Calculated properties

Crystal & System & Functional & Remark & Mean reaction energy between zero coverage and this coverage [eV] & Coverage-averaged reaction energy, 2.2 nm⁻² → this coverage [eV] \\
\hline
initially bare Ru(10-10), after adsorbing 4.4 S per nm² & reaction 1/2 S2(g) → S(surface), 0.92 nm² cell & r2SCAN+rVV10 & this method missed its lab check; r2SCAN+rVV10's magnetism here may be an artefact & -3.73 & -3.70 \\